Calculated properties

When gaseous Ru(dmbd)(CO)3 (name: tricarbonyl(2,3-dimethylbutadiene)ruthenium) is calculated with ωB97M-V without VV10//ωB97X-D3(BJ), the permanent dipole moment is 2.63 D.
When an isolated pair of neutral Pd and Re atoms (lowest electronic state found, positive if the Re end is positive) is calculated with scalar-relativistic r2SCAN, the μ(R = 0.4 Å) is -1.46 D, the μ(R = 0.45 Å) is 0.78 D, the μ(R = 0.5 Å) is 0.76 D, the μ(R = 0.6 Å) is 0.21 D, the μ(R = 0.7 Å) is -0.51 D and the μ(R = 0.8 Å) is 1.69 D.
We ran PBE0-D3(BJ) on gaseous Hf(iPr)(NMe2)3 and found that its dipole moment μ is 1.50 D, its highest occupied molecular orbital eigenvalue, ε_HOMO is -5.83 eV, its calculated HOMO-LUMO separation is 5.51 eV, its ZPE is 881.4 kJ/mol, its S⦵(298 K) is 629 J/(mol K) and its harmonic frequency of the mode with the highest IR intensity is 2971 cm^-1.
We ran ωB97X-D3(BJ) on gaseous Si(CH3)3(OSiCl(OSiH3)2) and found that its total dipole moment is 1.70 D.
When gaseous PtH(CH3)2(NH2)(cod) (cod: 1,5-cyclooctadiene) is calculated with ωB97X-D3(BJ), the total dipole moment is 3.29 D.
When gaseous AlCpCl (name: chloro(cyclopentadienyl)aluminium) is calculated with ωB97M-V without VV10//ωB97X-D3(BJ), the permanent dipole moment is 3.12 D.
We ran PBE0-D3(BJ) on gaseous Mg(acac)2(NH3) (acac: acetylacetonato) and found that its dipole moment μ is 2.70 D, its highest occupied molecular orbital eigenvalue, ε_HOMO is -6.16 eV, its calculated HOMO-LUMO separation is 5.43 eV, its ZPE is 692.7 kJ/mol, its S⦵(298 K) is 630 J/(mol K) and its harmonic frequency of the mode with the highest IR intensity is 1663 cm^-1.
We ran ωB97X-D3(BJ) on gaseous Ir(EtCp) and found that its total dipole moment is 0.47 D.
When gaseous 1,3-C4H6 (name: 1,3-butadiene) is calculated with ωB97M-V without VV10//ωB97X-D3(BJ), the permanent dipole moment is 0.00 D and the static electronic polarizability (α_xx + α_yy + α_zz)/3 is 8.35 Å^3.
When gaseous CoBr2 is calculated with PBE0-D3(BJ), the dipole moment μ is 0.00 D, the highest occupied molecular orbital eigenvalue, ε_HOMO is -8.58 eV, the calculated HOMO-LUMO separation is 4.79 eV, the ZPE is 4.5 kJ/mol, the S⦵(298 K) is 307 J/(mol K) and the harmonic frequency of the mode with the highest IR intensity is 411 cm^-1.
We ran ωB97M-V without VV10//ωB97X-D3(BJ) on gaseous ScCl2(NEtMe) (name: dichloro(ethylmethylamido)scandium) and found that its permanent dipole moment is 3.40 D.
When gaseous Al3(NMe2)3H6 (from the crystal with space group P21/c, 4 formula units per primitive cell) is calculated with rev-vdW-DF2, the permanent dipole moment is 3.64 D, the lowest normal-mode frequency (harmonic) is 74 cm^-1 and the mean bond length ⟨d(Al–N)⟩ is 1.967 angstrom.
When gaseous WMe4 (name: tetramethyltungsten) is calculated with ωB97M-V without VV10//ωB97X-D3(BJ), the permanent dipole moment is 0.00 D.
We ran PBE0-D3(BJ) on gaseous [Ag(Me-amd)]2 (Me-amd: N,N'-dimethylacetamidinato) and found that its dipole moment μ is 0.01 D, its highest occupied molecular orbital eigenvalue, ε_HOMO is -5.21 eV, its calculated HOMO-LUMO separation is 4.86 eV, its ZPE is 695.0 kJ/mol, its S⦵(298 K) is 593 J/(mol K) and its harmonic frequency of the mode with the highest IR intensity is 1609 cm^-1.
When gaseous VCl2 is calculated with PBE0-D3(BJ), the dipole moment μ is 0.01 D, the highest occupied molecular orbital eigenvalue, ε_HOMO is -7.38 eV, the calculated HOMO-LUMO separation is 4.25 eV, the ZPE is 5.4 kJ/mol, the S⦵(298 K) is 293 J/(mol K) and the harmonic frequency of the mode with the highest IR intensity is 494 cm^-1.
We ran ωB97M-V without VV10//ωB97X-D3(BJ) on gaseous InHI2 (name: hydridodiiodoindium) and found that its permanent dipole moment is 1.51 D.
We ran ωB97X-D3(BJ) on gaseous RuH2(CH2CHCH2)2 and found that its total dipole moment is 0.79 D.
We ran PBE0-D3(BJ) on gaseous As(NCO)3 and found that its dipole moment μ is 2.08 D, its highest occupied molecular orbital eigenvalue, ε_HOMO is -8.60 eV, its calculated HOMO-LUMO separation is 6.96 eV, its ZPE is 107.2 kJ/mol, its S⦵(298 K) is 439 J/(mol K) and its harmonic frequency of the mode with the highest IR intensity is 2330 cm^-1.
When gaseous AlMe(NCO) (name: (isocyanato)(methyl)aluminium) is calculated with ωB97M-V without VV10//ωB97X-D3(BJ), the permanent dipole moment is 2.86 D.
We ran PBE0-D3(BJ) on gaseous TaCl4(OAc) and found that its dipole moment μ is 3.40 D, its highest occupied molecular orbital eigenvalue, ε_HOMO is -8.89 eV, its calculated HOMO-LUMO separation is 5.48 eV, its ZPE is 149.7 kJ/mol, its S⦵(298 K) is 475 J/(mol K) and its harmonic frequency of the mode with the highest IR intensity is 1558 cm^-1.
We ran PBE0-D3(BJ) on gaseous [LiI]2 and found that its dipole moment μ is 0.00 D, its highest occupied molecular orbital eigenvalue, ε_HOMO is -7.09 eV, its calculated HOMO-LUMO separation is 6.06 eV, its ZPE is 10.1 kJ/mol, its S⦵(298 K) is 332 J/(mol K) and its harmonic frequency of the mode with the highest IR intensity is 438 cm^-1.
When gaseous Gd(C5H5)3 (from the crystal with space group P21/c, 8 formula units per primitive cell, hypothetical packing copied from the Ho analogue) is calculated with rev-vdW-DF2, the permanent dipole moment is 0.03 D and the mean bond length ⟨d(Gd–C)⟩ is 2.704 angstrom.
When gaseous Hf(NH2)Cl3 is calculated with ωB97X-D3(BJ), the total dipole moment is 2.76 D.
When gaseous SiH3(CH2Ph) (name: (benzyl)silane) is calculated with ωB97M-V without VV10//ωB97X-D3(BJ), the permanent dipole moment is 0.56 D.